Crystal, Symmetry, Case, Method, Electron affinity [eV]
(101) CsTa(PO4)2 surface, C2/m, "O termination above O and 2 O, from the bulk band edges", DFT-r2SCAN, 3.99
InGaAlSb3, Imm2, "(001) surface, ending in In over Sb and Al, from the bulk band edges", DFT-HSE06, 3.20